DFT results

RaBa3Ta2O9 in P-3c1 | r2SCAN+rVV10 | ΔHf -3.2 eV per atom
zinc telluride in Pm3̄m | r2SCAN+rVV10 | ΔHf 0.3 eV per atom; vs observed: ZnTe (F-43m): formation enthalpy -30 kcal/mol (298 K)
In₃Se₂Cl₅ in P3 | HSE06+D3 | ΔHf -1.1 eV per atom
LiNdTi₂O₆ in R3 | DFT-r2SCAN | ΔHf -3.3 eV per atom
EuSn₃I₈ in R3̄m | r2SCAN+rVV10 | ΔHf -0.9 eV per atom
K₃Lu(BO₃)₂ in Pnma | DFT-r2SCAN | ΔHf -2.7 eV per atom
bismuth orthoborate in R3̄c | DFT-HSE06 | ΔHf -1.8 eV per atom
Ca₂IrH₄ in I4/mmm | DFT-PBEsol | ΔHf -0.6 eV per atom
ScP₂O₆F in I4̄2d | DFT-r2SCAN | ΔHf -2.9 eV per atom
cadmium pyroborate in P1̄ | r2SCAN+rVV10 | ΔHf -2.1 eV per atom
TlFeOF₂ in P4/mmm | DFT-r2SCAN | ΔHf -1.9 eV per atom
PdBe₃ in P6₃/mmc | DFT-PBE | ΔHf -0.3 eV per atom
LiYRuRh₃ in P6₃mc | DFT-r2SCAN | ΔHf -0.4 eV per atom
Y₃Al₂Si₄ in P6̄m2 | DFT-r2SCAN | ΔHf -0.6 eV per atom
Sb₂O₂(CO₃) in C222₁ | r2SCAN+rVV10 | ΔHf -1.3 eV per atom
cubic gallium(III) phosphide | r2SCAN+D4 | ΔHf -0.5 eV per atom; vs observed: formation enthalpy -102.5 kJ/mol (cubic, 298 K)
K2PdC2 in P-3m1 | r2SCAN+rVV10 | ΔHf 0.0 eV per atom
NaCaSb in P63/mmc | DFT-r2SCAN | ΔHf -0.9 eV per atom
HgB2Se4 in I-4 | DFT-r2SCAN | ΔHf -0.2 eV per atom
CsSbP₂S₆ in P2₁ | DFT-r2SCAN | ΔHf -0.6 eV per atom
rhombohedral germanium monoselenide | rev-vdW-DF2 | ΔHf -0.3 eV per atom; vs observed: GeSe (Pnma): formation enthalpy -50.3 kJ/mol (298.15 K)
Cd₃Co₂O₆ in C2/m | DFT-r2SCAN | ΔHf -1.2 eV per atom
CsBi(SO₄)₂ in P321 | r2SCAN+rVV10 | ΔHf -1.7 eV per atom
Sn2OF2 in C2/m | DFT-r2SCAN | ΔHf -2.0 eV per atom